{"compound": "the gas-phase reaction CH3CH2SH + cyclo[NHSiH2NHSiH2] → CH3CH2SSiH2NHSiH2NH2", "system": "second reactant: a molecular model of a silazane ring of two Si; surface modeled: silicon nitride", "method": "ωB97M-V//ωB97X-D3(BJ)", "Eckart tunneling factor at the highest transition state (100 °C)": 3.7, "Eckart tunneling factor at the highest transition state (200 °C)": 2.1, "Eckart tunneling factor at the highest transition state (300 °C)": 1.6, "Eckart tunneling factor at the highest transition state (400 °C)": 1.4}
{"compound": "vapor-phase NH3 addition to RuOF4 producing Ru(NH2)(OH)F4", "method": "ωB97M-V//ωB97X-D3(BJ)", "remark": "spin-contaminated", "Eckart tunneling factor at the highest transition state (100 °C, triplet path)": 32, "Eckart tunneling factor at the highest transition state (200 °C, triplet path)": 5.8, "Eckart tunneling factor at the highest transition state (300 °C, triplet path)": 3, "Eckart tunneling factor at the highest transition state (400 °C, triplet path)": 2.2}